First-principles data

| Compound | Symmetry | Functional | Elastic constant C33 [GPa] | Elastic constant C44 [GPa] | Poisson's ratio (Hill average) | Longitudinal speed of sound in a polycrystal [km/s] | Transverse speed of sound in a polycrystal [km/s] | Elastic Debye temperature [K] |
|---|---|---|---|---|---|---|---|---|
| CdSiBr6 | R-3, no. 148 | DFT-r2SCAN | 65.63 | 15.67 | 0.277 | 3.200 | 1.777 | 195.7 |